DFT results

formula, space group, system, functional, result
Cu4ISTe2, #121, "(112)-oriented surface, slab: large", r²SCAN, r2SCAN-calculated hydrogen adsorption energy ΔE_H -0.59 eV; OOH adsorption energy using the regularized-restored SCAN (r²SCAN) functional 4.13 eV; r²SCAN adsorption energy difference ΔE_H − ΔE_OOH -4.73 eV
CaO32SSc7V7, #42, (010)-oriented surface, r²SCAN, surface formation energy 0.58 J/m2
CeO16Th7, #225, -, r²SCAN, static relative permittivity 22.2
CsInO2, #166, -, r²SCAN, bulk modulus 95 GPa
AlLa2O6Ru, #14, -, r²SCAN, bulk modulus 189 GPa
RbHf2Zr2N5, P63/mmc, -, r²SCAN, atomic volume 13.5 Å^3/atom
Al2CuLiP4Rb4, #25, -, r²SCAN+rVV10, atomic volume 25.9 Å^3/atom
In2Si3TeTiZr, #63, -, r²SCAN+rVV10, weighted surface energy of the Wulff shape 0.66 J/m2; area fraction of the dominant facet family in the Wulff shape 63 %; equilibrium crystal shape (ECS) flatness 3.18; elongation ratio of the Wulff shape 1.05; equilibrium crystal shape (ECS) sphericity Ψ 0.72; formation energy at a particle size of 5 nm -0.397 eV atom⁻¹
Na3Ga4Nb3N10, P3m1, -, r²SCAN, ΔHf -0.82 eV atom⁻¹
CoNiSi4, #166, "(01-12)-oriented surface, spin-unpolarized", r²SCAN, vacuum work function 4.99 eV
AgLaO7Ta2, #74, "ion: O, by: vacancy, directions: 1", "r²SCAN (on a learned potential's structures, which DFT didn't relax again where its forces were small, with any size correction from that potential's own relaxations)", Em(V_O) along the lowest-barrier path 2.04 eV
ordered ZnTe0.8S0.2, #44, -, HSEsol, atomic volume 26.1 Å^3/atom